First-principles data

amorphous InGaZnO4 of low density (5.24 g/cm³), O atom (bonded to 1 In, 1 Ga and 1 Zn; 2.85 Å from the defect) at an O vacancy holding one H (charge -1; as H on metal; the missing O was bonded to 1 Ga and 2 Zn; nearest metals Zn at 1.3 Å, Zn at 1.6 Å, Ga at 1.7 Å, In at 3.1 Å and Zn at 3.5 Å) by r2SCAN (remark: not checked against measurements; a learned potential made the glass; metals trap two of the electrons, and in HSE06 such forms are almost never as stable as charge +1; without the cell's charged background, about 0.2 eV higher per unit of positive charge; with the core hole its sign may differ) => initial-state ΔBE(O 1s) vs. the O mean in the defect-free film -0.45 eV, initial-state oxygen 1s core-electron binding energy minus that of the same atom without the defect -0.28 eV